r²SCAN run on Ni2Pd5Cu4Au [P-3m1] finished: Young's modulus E = 132 GPa
r²SCAN run on Fe4CoPd6Pt7 [Amm2] finished: Young's modulus E = 222 GPa